compound  space group  case  functional  remark  result
Bi2ZnLa6  P-62m, #189  Al on the Zn site, 25% Al  r2SCAN+D4+SOC  -  DOS within ~0.4 eV of E_F 1.207 states/eV per atom
CuAgYLa (110) surface  P4mm, #99  10.0 Å film  BEEF-vdW  doubtful: it includes the strain energy of another functional's geometry  surface energy γ 0.92 J/m²
Lu2PdPtSi2  Pc  -  PET-MAD-S 1.6 (machine-learned potential)  -  bulk modulus K 114 GPa
Rh3NbTi2 (110) surface  P4/mmm, #123  8.2 Å film  rMS-RPBEl  -  DOS within ~0.2 eV of E_F 0.826 states/eV per atom
ordered Mg0.5Zn0.5Se (010) surface  Pmc2_1, #26  7.1 Å film  r²SCAN  -  valence band maximum below the vacuum level 6.18 eV
ordered Cd0.6Zn0.4S0.4Se0.6 (11-20) surface  R3m, #160  4.1 Å film  PBEsol+D3(BJ)  -  computed energy band gap 2.47 eV
In2SiSTe2  Fmm2  -  GGA-PBEsol  doubtful: the k-mesh, or the interpolation on it, may be too coarse  length of lattice vector a 5.869 Å; b 5.668 Å
SrBeSbH  P3m1  (11-20) surface, 8.4 Å film  r²SCAN  -  surface energy γ 0.77 J/m²